{"formula": "amorphous In-Ga oxide (In:Ga = 1:5)", "case": "Ga atom (neighbours O at 1.82, 1.87 and 1.87 Å; H at 1.53 Å; nearest metal Ga at 3.13 Å; 1.53 Å from the defect) at interstitial H (charge -1; as H on metal; nearest metals Ga at 1.5 Å, In at 2.2 Å, Ga at 2.7 Å, Ga at 3.1 Å and Ga at 3.2 Å)", "xc": "LAK ΔSCF on r²SCAN geometries", "remark": "not checked against measurements; a learned potential made the glass; usually not the lowest form at this charge; without the cell's charged background, about 0.2 eV higher per unit of positive charge", "Ga 2p XPS binding energy shift vs. the mean over Ga atoms in the defect-free film [eV]": -0.07}
{"formula": "AlI3 adsorbed on Al-terminated Al3Ti(110) precovered with 8.6 CH3 per nm²", "case": "1.4 nm² cell", "xc": "rev-vdW-DF2", "remark": "the layer has a lower arrangement that the search missed; the layer is metastable", "Bader charge on the adsorbate (net) [e]": 0.03, "adsorption-induced work function change [eV]": 0.95, "harmonic ν_max of the adsorbate [cm-1]": 362}
{"formula": "cluster of 4 niobium atoms on a bare (10-10)-oriented wurtzite ZnO substrate", "case": "adsorbed without reacting with the surface", "xc": "rev-vdW-DF2", "remark": "the same calculation in r2SCAN+rVV10 missed its lab check; rests on an intact structure that is metastable against reacting with the surface; the flat form isn't level", "total energy difference, heaped or upright configuration minus flat-lying configuration [eV]": 0.55}
{"formula": "SiC", "sg": "F-43m, #216", "case": "V_C at the Si core of the 30° Shockley partial dislocation, Burgers vector 1/6⟨112⟩, line along ⟨110⟩, glide plane (111), core structure: glide set, with its core atoms paired along the line, one defect per 12.3 Å of line", "xc": "dielectric-dependent r²SCAN hybrid on r²SCAN geometries", "remark": "the same calculation in r2SCAN missed its lab check in Si", "defect–dislocation binding energy at midgap EF, q = +1 at the core and q = +2 in the bulk, positive for attraction [eV]": 1.17}